Computed values

Calculations on a 2D form of monoclinic RhPoBr (space group No. 12) (2 ML) with BEEF-vdW yield an energy of cleavage of 0.20 J/m².
With HSE06+D3, we obtain for a 2D form of rhombohedral Bi₂S₂Te (space group No. 160) (1-layer) an energy of cleavage of 0.25 J/m².
Calculations on a sheet of WMo2SnS8 (space group Pm) (1 layer) with r2SCAN+D3(BJ) yield an energy of cleavage of 0.39 J/m².
Calculations on a sheet of TeSe2 (space group C2/m) (2 layers) with r2SCAN+D3(BJ) yield an energy of cleavage of 0.36 J/m².
With PET-MAD-S 1.6+D3(BJ) (machine-learned potential), we obtain for a 2D form of monoclinic Sb₆S₄Te₅ (space group No. 8) (2 ML) an energy of cleavage of 0.35 J/m².
With MACE-MPA-0+D3(BJ) (machine-learned potential), we obtain for a 2D form of monoclinic NbOBr₂ (space group No. 5) (1-layer) an energy of cleavage of 0.28 J/m².
With rev-vdW-DF2, we obtain for a sheet of BiSbTe3 (space group P21/m) (1 layer) an energy of cleavage of 0.31 J/m².
Calculations on a 2D form of CdI2-type VBr₂ (4 ML) with PET-OMat-S+D3(BJ) (machine-learned potential) (remark: not the ground state) yield an energy of cleavage of 0.29 J/m².
With r2SCAN+D3(BJ), we obtain for a sheet of Sb6S3Se2Te4 (space group Cm) (1 layer) an energy of cleavage of 0.29 J/m².
Calculations on a sheet of SnO2 (space group P-3m1) (2 layers) with rev-vdW-DF2 yield an energy of cleavage of 0.27 J/m².
With LDA, we obtain for a 2D form of tetragonal Ti₂SiAsTe₂ (space group No. 115) (3 ML) (remark: doubtful) an energy of cleavage of 0.27 J/m².
Calculations on a 2D form of monoclinic TiZrSe₄ (space group No. 12) (1-layer) with rVV10 yield an energy of cleavage of 0.42 J/m².
Calculations on a 2D form of monoclinic Au₂MgF₈ (space group No. 12) (2 ML) with r2SCAN+D3(BJ) yield an energy of cleavage of 0.36 J/m².
With r2SCAN+rVV10, we obtain for a 2D form of 2H-SnS₂ (space group No. 164) (3 ML) an energy of cleavage of 0.28 J/m².
Calculations on a 2D form of orthorhombic HfNAt (space group No. 59) (1-layer) with rVV10 yield an energy of cleavage of 0.35 J/m².
Calculations on a 2D form of rhombohedral Hf₃S₂SeTe₃ (space group No. 146) (2 ML) with r2SCAN+D3(BJ) yield an energy of cleavage of 0.35 J/m².